Simulation summary

Formula; System; Theory; Remark; First-neighbour distance of the Ti atom [Å]
interstitial titanium impurity in amorphous hydrogenated silicon-rich nitride (SiN:H, 13% H); in the 0 charge state, mean over the most stable site of each cell; DFT-r2SCAN; "this method missed its lab check; the glass is a bond-switching model"; 1.89
interstitial Ti atom in amorphous hydrogenated silicon carbonitride, a-SiCN:H, containing 21 at.% H; in the +2 charge state, mean over the most stable site of each cell; DFT-r2SCAN; "this method missed its lab check; the glass is a bond-switching model; the guest binds to a flaw of the glass in some cells"; 1.94
amorphous Si4O5N2 with one added Ti atom; in the 0 charge state, mean over the most stable site of each cell; DFT-r2SCAN; "this method missed its lab check; a learned potential made the glass"; 1.92